Calculated properties

TASK gives a Ga vacancy near the interface of SiO₂ on the polar faces of GaN (3.3 Å into GaN from interface 1, Ga-polarity (0001) face of GaN touching SiO₂, 4 bonds to N) (remark: one site in one model; the defect moves or rebonds away from this site; the same calculation in HSE06 missed its lab check) a transition level above valence band of GaN (+3/+2) of 0.80 eV and a transition level above valence band of GaN (+2/0) of 0.00 eV.